Calculated properties

## Cu2CdSnSSe3 (#8), ε_[010] = +1%, uniaxial
MACE-MPA-0 (machine-learned potential) results
E(ε) − E(0): 0.431 meV/atom
stress along the uniaxial loading direction (positive for tension): 0.568 GPa

## Cu2ZrAs2 (P-3m1)
HSE06 hybrid DFT results
stiffness matrix element C33: 184.5 GPa
stiffness matrix element C44: 38.51 GPa
ν_VRH: 0.309
longitudinal wave velocity of the polycrystalline aggregate: 5.030 km s⁻¹
transverse acoustic velocity v_T in polycrystalline form: 2.643 km s⁻¹
elastic Debye temperature θ_D: 340.6 K